Computed values

compound & space group & system & functional & remark & result \\
\hline
h-BN & P6$_{3}$/mmc, No. 194 & N monovacancy complexed with substitutional Si on the B site, at the measured lattice, charge +1, spin 1/2, about C2 symmetry, nucleus: B with 3 N at 1.43 to 1.44 Å, 2.45 Å from the atom with the most spin, mean of 2 alike & DD-PBE0 on HSE06 geometries & - & a$_{iso}$(¹¹B) 13.8 MHz; axial part b of the boron-11 hyperfine tensor (where A∥ = a + 2b) 1.82 MHz; ¹¹B quadrupolar coupling constant C$_{Q}$ 3.74 MHz; site spin magnetisation (Voronoi-cell integration) 0.012 electrons \\
4H-SiC & - & substitutional vanadium on the Si site complexed with substitutional B on the Si site, 4H polytype, charge -1, spin 1/2, on the hexagonal site of Si and the quasi-cubic site of Si, about C1 symmetry, nucleus: B with 4 C at 1.73 to 1.79 Å, part of the defect, 3.0 Å from the atom with the most spin & HSE06 & in a test radical the isotropic part was over 25% off the all-electron value & a$_{iso}$(¹¹B) 19.2 MHz; axial part b of the boron-11 hyperfine tensor (where A∥ = a + 2b) 1.71 MHz \\